Calculated properties

rev-vdW-DF2 run on HfNbCSn (P-6m2) finished: mean density of states in a window of roughly ±0.2 eV centred on EF = 0.584 states/eV per atom
HSE06 run on Cs2RbKF4 (P2/m) finished: volume per atom = 24 Å^3/atom